DFT results

bare silicon (100) with p(2×2) dimer buckling, one impact of a neutral 15 eV Ar atom, incident along the normal, aimed at a point 0.1 Å from the highest Si atom, on a line that passes 0.10 Å from Si at the top and 1.82 Å from Si 1.4 Å below the top, slab at 0 K; RPBE on r2SCAN geometries (remark: not checked against measurements; not converged with the k-mesh; one trajectory, not a mean); net energy change of the relaxed slab plus any departed species at rest, relative to the pristine slab and the free projectile: 1.45 eV
hydroxylated monoclinic HfO₂(1̄11) with 2.3 singly coordinated and 2.3 bridging OH per nm², after OH-for-F exchange at 4.6 per nm², one impact of a neutral 25 eV Ar atom, incident along the normal, aimed at a point 0.1 Å from the highest Hf atom, on a line that passes 1.88 Å from F 0.6 Å above the top and 0.10 Å from Hf 0.4 Å below the top, slab at 0 K; DFT-r2SCAN (remark: not checked against measurements; one trajectory, not a mean; too near zero to tell its sign); net energy change of the relaxed slab plus any departed species at rest, relative to the pristine slab and the free projectile: 0.01 eV
bare a-Al₂O₃ surface, one impact of a neutral 25 eV Ar atom, incident along the normal, aimed at a point 0.1 Å from the highest atom, which is O, on a line that passes 0.10 Å from O at the top and 1.49 Å from Al 0.5 Å below the top, slab at 0 K; PBEsol on r2SCAN geometries (remark: not checked against measurements; one trajectory, not a mean; a learned potential made the glass); net energy change of the relaxed slab plus any departed species at rest, relative to the pristine slab and the free projectile: 0.34 eV
α-quartz SiO2(0001) with 9.7 geminal silanols per nm², after adding 2.8 HF per nm², one impact of a neutral 25 eV Ar atom, incident along the normal, on a line that passes 1.49 Å from H 2.4 Å above the top and 1.65 Å from O 1.6 Å above the top, slab at 0 K; RPBE on r2SCAN geometries (remark: not checked against measurements; a longer run might end differently; one trajectory, not a mean); net energy change of the relaxed slab plus any departed species at rest, relative to the pristine slab and the free projectile: 0.80 eV
restructured variant of non-crystalline Si₃N₄ carrying both NH and F, one impact of a neutral 5 eV O atom, incident along the normal, on a line that passes 1.77 Å from H 0.7 Å above the top and 1.30 Å from N at the top, slab at 0 K; PBEsol on r2SCAN geometries (remark: not checked against measurements; one trajectory, not a mean; a learned potential made the glass); energy of the relaxed slab containing the O, plus the ejecta at rest, minus that of the untouched slab and the free projectile: -1.87 eV
Ge(100)-(2×1) surface with all dimers doubly occupied by Cl (one per dimer atom), one impact of a neutral 25 eV Ar atom, incident along the normal, aimed at a point 0.1 Å from the highest atom, which is Cl, on a line that passes 0.10 Å from Cl 2.0 Å above the top and 0.69 Å from Ge at the top, slab at 0 K; PBEsol on r2SCAN geometries (remark: not checked against measurements; not converged with the k-mesh; one trajectory, not a mean); net energy change of the relaxed slab plus any departed species at rest, relative to the pristine slab and the free projectile: 3.41 eV
GaN(0001), with three Cl for every four top Ga atoms, one impact of a neutral 35 eV Ar atom, incident along the normal, aimed at a point 0.1 Å from the middle of the widest gap between the top atoms, on a line that passes 0.89 Å from Ga 0.1 Å below the top and 0.96 Å from N 0.7 Å below the top, slab at 0 K; r2SCAN+rVV10 on r2SCAN geometries (remark: not checked against measurements; a longer run might end differently; one trajectory, not a mean; too near zero to tell its sign); net energy change of the relaxed slab plus any departed species at rest, relative to the pristine slab and the free projectile: 0.01 eV
(100)-oriented Si₀.₅Ge₀.₅ (2×1 surface reconstruction, termination of 1 Cl/dimer atom), one impact of a neutral 25 eV Kr atom, incident along the normal, on a line that passes 0.53 Å from Cl 2.0 Å above the top and 1.22 Å from Ge at the top, slab at 0 K; DFT-r2SCAN (remark: not checked against measurements; one trajectory, not a mean); net energy change of the relaxed slab plus any departed species at rest, relative to the pristine slab and the free projectile: 5.53 eV